First-principles data

Q: What does WC give for the (001) surface of Ni3Al4 [C2/m] (4.6 Å film)?
A: The mean density of states in a window of roughly ±0.2 eV centred on E_F is 0.644 states/eV per atom.